DFT results

When SeS7 (space group P1) is calculated with HSE03 (remark: doubtful: it includes the strain energy of another functional's geometry), the mixing enthalpy (reference states: Se and S, both in space group C2221) is 9.322 meV atom⁻¹.